Simulation summary

formula & symmetry & case & method & remark & result & expt. \\
\hline
AlInS2 & R-3m, no. 166 & - & PET-MAD-S 1.6 (machine-learned potential) & - & arithmetic mean of the Voigt and Reuss shear moduli 29.13 GPa; Hill Young's modulus EH 76.11 GPa; c11 124.4 GPa; c12 38.49 GPa; c13 37.32 GPa; c33 114.5 GPa & - \\
Nb3WPt4Si4 & Pm & - & PET-OMat-S (machine-learned potential) & - & arithmetic mean of the Voigt and Reuss shear moduli 83.11 GPa; Hill Young's modulus EH 221.2 GPa; Poisson's ratio νH in the Hill approximation 0.331; polycrystalline longitudinal elastic wave velocity vl 5.169 km s⁻¹; polycrystalline shear wave velocity 2.598 km s⁻¹; ΘD (elastic) 349.9 K & - \\
ZnLuAlSeTe3 & P1, no. 1 & - & MACE-MPA-0 (machine-learned potential) & - & arithmetic mean of the Voigt and Reuss shear moduli 10.24 GPa; Hill Young's modulus EH 27.16 GPa; Poisson's ratio νH in the Hill approximation 0.327; polycrystalline longitudinal elastic wave velocity vl 2.761 km s⁻¹; polycrystalline shear wave velocity 1.400 km s⁻¹; ΘD (elastic) 145.5 K & - \\
Sc5Ag4Li & P4/mmm, no. 123 & - & MACE-MPA-0 (machine-learned potential) & - & arithmetic mean of the Voigt and Reuss shear moduli 29.96 GPa; Hill Young's modulus EH 76.76 GPa; c11 87.56 GPa; c12 49.11 GPa; c13 44.43 GPa; c33 77.09 GPa & - \\
hcp copper & - & - & EAM (force field) & - & arithmetic mean of the Voigt and Reuss shear moduli 45.02 GPa; Hill Young's modulus EH 122.2 GPa; c11 221.3 GPa; c12 127.5 GPa; c13 80.80 GPa; c33 265.0 GPa & Cu (fcc, Fm-3m): shear modulus = 46 GPa, Young's modulus = 130 GPa \\
ScAl2Ga2N5 & Imm2, no. 44 & - & PET-OMAD-S (machine-learned potential) & - & arithmetic mean of the Voigt and Reuss shear moduli 76.15 GPa; Hill Young's modulus EH 199.8 GPa; Poisson's ratio νH in the Hill approximation 0.312; polycrystalline longitudinal elastic wave velocity vl 7.922 km s⁻¹; polycrystalline shear wave velocity 4.142 km s⁻¹; ΘD (elastic) 610.5 K & - \\
Cs2TlCrF6 & Fm-3m, no. 225 & - & HSE06 & - & arithmetic mean of the Voigt and Reuss shear moduli 13.33 GPa; Hill Young's modulus EH 35.54 GPa; c11 63.39 GPa; c12 21.38 GPa; c44 9.76 GPa; maximum atom-resolved spin moment 2.592 μB & - \\
Nb2GaAl3 & R-3m, no. 166 & - & HSE06 & - & arithmetic mean of the Voigt and Reuss shear moduli 94.01 GPa; Hill Young's modulus EH 233.8 GPa; c11 271.8 GPa; c12 90.20 GPa; c13 85.38 GPa; c33 303.4 GPa & - \\
CoRuNi2 & Pm, no. 6 & - & PET-OMat-S (machine-learned potential) & - & arithmetic mean of the Voigt and Reuss shear moduli 103.4 GPa; Hill Young's modulus EH 263.6 GPa; maximum zone-centre vibrational frequency of the computational cell 268.1 cm⁻¹; total energy with respect to the Pmm2-ordered phase 3.736 meV atom⁻¹; Poisson's ratio νH in the Hill approximation 0.275; polycrystalline longitudinal elastic wave velocity vl 5.791 km s⁻¹ & - \\
Pb4Po3Te & Pm-3m, no. 221 & - & PBEsol & - & arithmetic mean of the Voigt and Reuss shear moduli 25.18 GPa; Hill Young's modulus EH 63.21 GPa; c11 120.0 GPa; c12 4.63 GPa; c44 13.35 GPa & - \\
CdCl2-type cobalt chloride & R-3m, no. 166 & - & r2SCAN+rVV10 & - & arithmetic mean of the Voigt and Reuss shear moduli 14.32 GPa; Hill Young's modulus EH 37.07 GPa; c11 83.89 GPa; c12 31.86 GPa; c13 11.42 GPa; c33 32.00 GPa & - \\
Ba2Fe13O22 & Cmce, no. 64 & - & PET-OMat-S (machine-learned potential) & - & arithmetic mean of the Voigt and Reuss shear moduli 69.48 GPa; Hill Young's modulus EH 178.8 GPa; Poisson's ratio νH in the Hill approximation 0.287; polycrystalline longitudinal elastic wave velocity vl 6.673 km s⁻¹; polycrystalline shear wave velocity 3.647 km s⁻¹; ΘD (elastic) 534.6 K & - \\
Mg2Hg2SeTe3 & P3m1, no. 156 & - & MACE-MPA-0 (machine-learned potential) & - & arithmetic mean of the Voigt and Reuss shear moduli 12.76 GPa; Hill Young's modulus EH 34.01 GPa; c11 54.00 GPa; c12 29.57 GPa; c13 20.60 GPa; c33 56.25 GPa & - \\
BaSr2S3 & C2/m & - & MACE-MPA-0 (machine-learned potential) & - & arithmetic mean of the Voigt and Reuss shear moduli 29.30 GPa; Hill Young's modulus EH 72.25 GPa; maximum zone-centre vibrational frequency of the computational cell 226.1 cm⁻¹; total energy with respect to the Immm-ordered phase -3.497 meV atom⁻¹; Poisson's ratio νH in the Hill approximation 0.233; polycrystalline longitudinal elastic wave velocity vl 4.715 km s⁻¹ & - \\
Fe2Ir5Si & Pbam, no. 55 & - & MACE-MPA-0 (machine-learned potential) & not the ground state & arithmetic mean of the Voigt and Reuss shear moduli 125.0 GPa; Hill Young's modulus EH 326.9 GPa; Poisson's ratio νH in the Hill approximation 0.307; polycrystalline longitudinal elastic wave velocity vl 5.186 km s⁻¹; polycrystalline shear wave velocity 2.736 km s⁻¹; ΘD (elastic) 380.8 K & - \\
V3Hf4Ga & Pmmm, no. 47 & - & MACE-MPA-0 (machine-learned potential) & - & arithmetic mean of the Voigt and Reuss shear moduli 44.29 GPa; Hill Young's modulus EH 116.4 GPa; Poisson's ratio νH in the Hill approximation 0.314; polycrystalline longitudinal elastic wave velocity vl 3.889 km s⁻¹; polycrystalline shear wave velocity 2.025 km s⁻¹; ΘD (elastic) 257.4 K & - \\
RuIn3 & P42/mnm, no. 136 & - & BEEF-vdW & - & arithmetic mean of the Voigt and Reuss shear moduli 45.30 GPa; Hill Young's modulus EH 113.3 GPa; c11 134.9 GPa; c12 49.90 GPa; c13 55.22 GPa & - \\
In5P4As & R-3m, no. 166 & - & MACE-MPA-0 (machine-learned potential) & - & arithmetic mean of the Voigt and Reuss shear moduli 33.25 GPa; Hill Young's modulus EH 87.00 GPa; c11 119.0 GPa; c12 52.71 GPa; c13 56.83 GPa; c33 109.7 GPa & - \\
Y4Co3Pt & P4/mmm, no. 123 & - & MACE-MPA-0 (machine-learned potential) & - & arithmetic mean of the Voigt and Reuss shear moduli 42.54 GPa; Hill Young's modulus EH 110.9 GPa; c11 147.4 GPa; c12 70.56 GPa; c13 63.06 GPa; c33 160.1 GPa & - \\
Cd4Ag5 & I4/mmm, no. 139 & - & SevenNet-0 (machine-learned potential) & - & arithmetic mean of the Voigt and Reuss shear moduli 13.12 GPa; Hill Young's modulus EH 37.13 GPa; c11 90.34 GPa; c12 63.52 GPa; c13 64.87 GPa; c33 88.35 GPa & - \\
Hf2TaTiCr8 & P-4m2, no. 115 & - & MACE-MPA-0 (machine-learned potential) & - & arithmetic mean of the Voigt and Reuss shear moduli 60.80 GPa; Hill Young's modulus EH 164.8 GPa; c11 280.9 GPa; c12 130.0 GPa; c13 160.6 GPa; c33 248.2 GPa & - \\
AgZn2ScSe4 & Pm & - & PET-OMat-S (machine-learned potential) & - & arithmetic mean of the Voigt and Reuss shear moduli 14.39 GPa; Hill Young's modulus EH 39.27 GPa; Poisson's ratio νH in the Hill approximation 0.365; polycrystalline longitudinal elastic wave velocity vl 3.749 km s⁻¹; polycrystalline shear wave velocity 1.730 km s⁻¹; ΘD (elastic) 196.1 K & - \\
NaYPo2 & R-3m, no. 166 & - & PBEsol & - & arithmetic mean of the Voigt and Reuss shear moduli 16.74 GPa; Hill Young's modulus EH 42.10 GPa; c11 59.06 GPa; c12 17.00 GPa; c13 18.15 GPa & - \\
RuCu2Al4 & Cmmm, no. 65 & - & HSEsol & doubtful: the k-mesh, or the interpolation on it, may be too coarse & arithmetic mean of the Voigt and Reuss shear moduli 92.65 GPa; Hill Young's modulus EH 229.2 GPa & - \\
Ni3AuIn5Sn3 & Cm, no. 8 & - & SevenNet-0 (machine-learned potential) & - & arithmetic mean of the Voigt and Reuss shear moduli 17.30 GPa; Hill Young's modulus EH 48.21 GPa; Poisson's ratio νH in the Hill approximation 0.393; polycrystalline longitudinal elastic wave velocity vl 3.411 km s⁻¹; polycrystalline shear wave velocity 1.431 km s⁻¹; ΘD (elastic) 173.7 K & - \\
SrMg2Cu2 & I4/mmm, no. 139 & - & PET-OMat-S (machine-learned potential) & - & arithmetic mean of the Voigt and Reuss shear moduli 17.83 GPa; Hill Young's modulus EH 46.69 GPa; c11 55.67 GPa; c12 31.93 GPa; c13 32.69 GPa; c33 61.13 GPa & - \\
Ti2Fe & I4/mmm, no. 139 & - & PET-OMat-S (machine-learned potential) & - & arithmetic mean of the Voigt and Reuss shear moduli 59.21 GPa; Hill Young's modulus EH 156.5 GPa; c11 282.9 GPa; c12 69.17 GPa; c13 94.70 GPa; c33 233.2 GPa & - \\
Mn2Ag5Ga & Pbam & - & PET-OMat-S (machine-learned potential) & not the ground state & arithmetic mean of the Voigt and Reuss shear moduli 24.87 GPa; Hill Young's modulus EH 68.05 GPa; Poisson's ratio νH in the Hill approximation 0.368; polycrystalline longitudinal elastic wave velocity vl 3.688 km s⁻¹; polycrystalline shear wave velocity 1.685 km s⁻¹; ΘD (elastic) 219.8 K & - \\
LaMg5 & F-43m, no. 216 & - & PET-OMAD-S (machine-learned potential) & - & arithmetic mean of the Voigt and Reuss shear moduli 8.27 GPa; Hill Young's modulus EH 22.92 GPa; c11 36.83 GPa; c12 31.76 GPa; c44 17.23 GPa; Poisson's ratio νH in the Hill approximation 0.386 & - \\
BaTiO3 (barium titanate) & Pm-3m, no. 221 & lattice parameters set to BaTaO3 values & PET-MAD-S 1.6 (machine-learned potential) & - & arithmetic mean of the Voigt and Reuss shear moduli 93.44 GPa; Hill Young's modulus EH 226.0 GPa; c11 226.4 GPa; c12 81.28 GPa; c44 110.7 GPa; Poisson's ratio νH in the Hill approximation 0.209 & unstrained BaTiO3 (P4mm): Poisson's ratio = 0.31 (ceramic, density 5.5 g/cm3); unstrained BaTiO3 (cubic, Pm-3m): Young's modulus = 120 GPa (ceramic, above Tc), C11 = 214 GPa, C12 = 140 GPa, C44 = 108 GPa (single crystal, paraelectric phase); unstrained BaTiO3 (tetragonal, P4mm): shear modulus = 67 GPa (polycrystal, 293 K) \\
Mg5TeSe4 & Immm & - & MACE-MPA-0 (machine-learned potential) & - & arithmetic mean of the Voigt and Reuss shear moduli 37.17 GPa; Hill Young's modulus EH 91.91 GPa; Poisson's ratio νH in the Hill approximation 0.236; polycrystalline longitudinal elastic wave velocity vl 5.023 km s⁻¹; polycrystalline shear wave velocity 2.951 km s⁻¹; ΘD (elastic) 347.6 K & - \\
CoCu8 & I4/mmm, no. 139 & - & SevenNet-0 (machine-learned potential) & - & arithmetic mean of the Voigt and Reuss shear moduli 36.66 GPa; Hill Young's modulus EH 101.2 GPa; c11 198.8 GPa; c12 101.4 GPa; c13 124.9 GPa; c33 169.7 GPa & - \\